Simulation summary

## In6TeS5, sheet, +1.5% uniaxial strain along a shortest lattice vector, other dimensions held
PBEsol results
calculated minimum direct energy gap: 1.823 eV

## NbW2MoSe8 (Pmm2)
PBE+D3(BJ) results
average volume per atom: 20.1 Å³/atom

## SnSiGe2 (P3m1, #156), +3% biaxial strain in the (0001) plane
GFN1-xTB (tight binding) results
remark: without LO-TO splitting
highest phonon wavenumber at q = 0 (without LO–TO splitting): 291 cm⁻¹

## A15 trivanadium silicide (Pm-3n, #223)
LDA results
remark: doubtful: it includes the strain energy of another functional's geometry
heat of formation: -0.48 eV per atom
experiment: formation enthalpy -36 kcal/mol, or -0.39 eV/atom (298 K)

## Ba2FeTaO6 (P4/mmm), -1% biaxial strain in the (001) plane
PBE results
remark: not the ground state
N(E) within ~0.2 eV of E_F: 0.228 states/eV per atom
spin polarisation near the Fermi level: -58.06 %
largest local magnetic moment (spin contribution): 3.486 Bohr magnetons
strain energy per atom: 2.849 meV atom⁻¹
average in-plane stress (tensile positive): -2.927 GPa

## CaGaGeH (P3m1, #156), -1% biaxial strain in the (0001) plane
r²SCAN results
frequency of the lowest Γ-point optical mode (negative values denote imaginary frequencies): 147.0 cm⁻¹

## thallium monoiodide (TlI), nanosheet
r²SCAN results
frequency of the lowest Γ-point optical mode (negative values denote imaginary frequencies): 20.31 cm⁻¹

## GeSi3O8 (C2), -0.5% biaxial strain in the (001) plane
PBEsol results
average electron effective mass: 0.62 m_0